Q: What does r2SCAN-D4//PBE0-D3(BJ) give for the gas-phase reaction SeH(iBu) → SeH + iBu?
A: The bond-breaking enthalpy at 298 K is 245.4 kJ/mol.

Q: What does r2SCAN on r2SCAN+rVV10 geometries give for a surface Rh atom (bonded to 9 Rh, and to S of the adsorbate; 0.1 Å above the adsorbate-free surface's top heavy atom) beside intact adsorbed COS on uncovered (111) face of rhodium (surface concentration Γ = 1.01 nm⁻²) (remark: at best metastable, as a reacted form is lower)?
A: The Bader charge on Rh in the ground state is -0.01 e and the net Bader charge of the core-ionized rhodium atom, core-hole charge included is -0.11 e.

Task: estimate the optB88-vdW//rev-vdW-DF2 result for *CH$_3$C(O)$_2$CHC(CH$_2$)O → *CH$_3$C(O)$_2$CC(CH$_2$)O + *H over Mo(111) (remark: not checked against measurements).
Answer: energy change of the surface reaction, each species adsorbed on its own 0.02 eV

Task: estimate the r2SCAN meta-GGA result for an O atom (neighbours Ga at 1.83 Å (which has 4 O), Zn at 1.95 Å (4 O), Ga at 1.96 Å (3 O); 2.96 Å from the defect) at an O vacancy holding one H (charge -1; as H on metal; the missing O was bonded to 1 In and 2 Ga; nearest metals Ga at 1.5 Å, In at 1.6 Å, Ga at 2.3 Å, Ga at 3.3 Å and Zn at 3.6 Å) in amorphous indium gallium zinc oxide with an atomic ratio of In:Ga:Zn = 1:4:1 (remark: such values missed their lab check; a learned potential made the glass; metals trap two of the electrons, and in HSE06 such forms are almost never as stable as charge +1).
Answer: ¹⁷O quadrupole coupling constant (C_Q) 6.23 MHz and EFG tensor asymmetry 0.50

Task: estimate the r2SCAN+rVV10 result for the reaction 1/2 N2(g) → N(surface) on initially unpassivated ruthenium (0001) surface with nitrogen adsorbed to an areal density of 11.9 atoms/nm² (periodic surface cell, 0.76 nm² in area) (remark: this method missed its lab check; a rebuilt layer, which a real surface needn't reach).
Answer: mean differential reaction energy over the range from zero to this coverage -0.39 eV and mean differential reaction energy over the coverage step from 7.9 per nm² to this coverage 0.40 eV

Q: What does DD-r2SCAN give for a Rh$_\text{Hf}$ center in monoclinic hafnium dioxide (net spin moment: 2 μB for charge +1, 1 μB for charge 0) (remark: the spin is unsure; such values missed their lab check)?
A: The structural relaxation energy of the q = +1 state from the atomic positions of the q = 0 state is 0.78 eV, the Huang–Rhys factor for lattice relaxation after the charge-state change 0 → +1, evaluated in charge state +1 is 22, the energy of the effective phonon mode at charge +1, 1D configuration coordinate for the +1/0 transition is 27 meV, the structural relaxation energy of the q = 0 state from the atomic positions of the q = +1 state is 0.89 eV, the Huang–Rhys factor for lattice relaxation after the charge-state change +1 → 0, evaluated in charge state 0 is 23 and the energy of the effective phonon mode at charge 0, 1D configuration coordinate for the +1/0 transition is 31 meV.

Q: What does scalar-relativistic r2SCAN give for a two-atom system of uncharged Cl and V in free space (lowest state found, φ defined by V(r) = (Z_1Z_2e²/4πε_0r)φ(r)) (remark: not checked against measurements; r2SCAN's free V atom has a configuration that isn't the lowest in CCSD(T))?
A: The φ(r = 1.4 Å) is 0.00261, the φ(r = 1.5 Å) is 0.00140, the φ(r = 1.6 Å) is 0.000440, the φ(r = 1.8 Å) is -0.000815 and the φ(r = 2 Å) is -0.00146.

Q: What does rev-vdW-DF2 give for BH$_3$ on unpassivated, bare Cu(111) (molecular adsorption, coverage 1.14 nm⁻²) (remark: the same calculation in r2SCAN+rVV10 missed its lab check)?
A: The ΔE$_{ads}$ relative to ½ B$_2$H$_6$(g) is -0.40 eV.

Task: estimate the HSE06 on r2SCAN geometries result for a Zn atom (bonded to 4 O at 1.89 to 2.09 Å) in amorphous indium gallium zinc oxide with an atomic ratio of In:Ga:Zn = 1:3:2 (non-defective cell, melt-quench realization 4) (remark: such values missed their lab check; a learned potential made the glass).
Answer: nuclear quadrupole coupling constant C_Q of ⁶⁷Zn 23.0 MHz

Task: estimate the ωB97M-V//ωB97X-D3(BJ) result for the gas-phase dissociative ionization e⁻ + MoCl4(PMe3)2 → MoCl4(PMe3)⁺ + PMe3 + 2 e⁻ (remark: not checked against measurements).
Answer: thermochemical threshold E$_{th}$(0 K) 9.51 eV

Q: What does r2SCAN meta-GGA give for the C$_\text{Si}$-F$_\text{O}$ associate in alpha-quartz silicon dioxide (charge -1, C1 symmetry, local vibrational mode: the 2nd highest of 3, in a phonon gap) (remark: its lab check passed, but had no case like this)?
A: The harmonic wavenumber is 937 cm⁻¹ and the harmonic vibrational wavenumber after ¹²C → ¹³C isotopic substitution of the defect's C is 931 cm⁻¹.

Task: estimate the HSE06 on r2SCAN+rVV10 geometries result for tetragonal P42/nmc HfO$_2$ with Mg substituting 3.12% of the cation sites and charge-compensating vacancies on 1.56% of the O sites (Hf$_{31}$MgO$_{63}$ SQS supercell, one configuration, matched to the polar phase's (001) plane at +1% biaxial strain, own lowest-energy orientation) (remark: not checked against measurements; the tetragonal cell is distorted, and is tetragonal only on average).
Answer: calculated E$_g$ (counting any defect levels) 5.77 eV